DFT results

NbMo in Cmmm, -2% biaxial strain in the (001) plane by MACE-MPA-0 (machine-learned potential) => mean atomic volume 16.5 A^3/atom
AlGa2InSe6 in R3 by DFT (LDA) => mean atomic volume 21.5 A^3/atom
ZrSnTe in P4/nmm by DFT-PBE (remark: doubtful) => DOS within ~0.2 eV of EF 0.218 states/eV per atom
ordered Ge0.125Si0.875 in P-43m, -1.5% (001) biaxial strain by DFT-PBE => strain energy per atom 4.911 meV/atom, avg. in-plane stress (+ = tension) -2.575 GPa
O12ReW3 in Pmm2 by DFT-PBEsol => mean atomic volume 13.7 A^3/atom
Au2Ni3Sb2 in Cm by MACE-MPA-0 (machine-learned potential) => bulk modulus B 101 GPa
AlN5Ti4 in R-3m by SevenNet-l3i5 (machine-learned potential) => second-order elastic constant C44 140.5 GPa, Hill-averaged Poisson ratio 0.285, isotropic aggregate VP 9.688 km s⁻¹, aggregate shear-wave velocity VS 5.310 km s⁻¹, Debye temperature from elastic constants 833.0 K
C2SiTa in R3m by SCAN (remark: doubtful: it includes the strain energy of another functional's geometry) => formation energy from the elements 0.03 eV/atom
tetrataenite (FeNi) by PET-OMat-S (machine-learned potential) (remark: without LO-TO splitting) => highest Γ-point phonon frequency 283 1/cm
HfO8SnZr2 in Amm2, -0.5% (010) biaxial strain by CHGNet 0.3.0 (machine-learned potential) => mean atomic volume 11.6 A^3/atom
Ga2Se3TeTl2 in P3m1, -1.2% [11-20] uniaxial strain by PBE+D3(BJ) => unit-cell parameter a 4.022 Å, lattice constant c 16.40 Å, D_calc 6.649 g/cm^3, average nearest-neighbor distance ⟨dNN⟩ 2.640 Å, minimum first-shell distance around Tl 2.709 Å, distance from thallium to the furthest atom in its first coordination sphere 2.867 Å
HfZrTi2Se8 in C222 by DFT-PBE (remark: doubtful: it includes the strain energy of another functional's geometry) => formation energy from the elements -1.04 eV/atom
TiVCu2 in Pmm2 by optB86b-vdW => mean atomic volume 13.2 A^3/atom
BiScO3 in Pnma, +1.5% uniaxial strain along [100] by SevenNet-l3i5 (machine-learned potential) => strain energy per atom 1.570 meV/atom, axial stress under uniaxial loading (tensile positive) 2.520 GPa
CHf5N4 in R-3m, +1% [0001] uniaxial strain by DFT-PBEsol => unit-cell parameter a 3.188 Å, lattice constant c 39.40 Å, D_calc 13.80 g/cm^3, average nearest-neighbor distance ⟨dNN⟩ 2.251 Å, minimum first-shell distance around C 2.257 Å, distance from carbon to the furthest atom in its first coordination sphere 2.257 Å
Ag5FBr4 in I4/mmm, at 1.5 GPa by DFT-PBEsol => (V − V0)/V0 -2.811 %